{"compound": "half-Heusler YPtSb", "system": "type: ZrBeSi", "method": "revTPSS", "energy of the ZrBeSi-type phase relative to this phase [meV/atom]": 120}
{"compound": "CePtBi", "space_group": "F4̄3m, No. 216", "method": "DFT-r2SCAN", "energy of the ZrBeSi-type phase relative to this phase [meV/atom]": 139}